First-principles data

VSCl (space group P2₁/m, monoclinic), transition: either by HSE06 fit to orders → MFA critical temperature from a fit to magnetic orderings calculated with HSE06 272 K, θ_CW (HSE06, fit to magnetic configurations) 271 K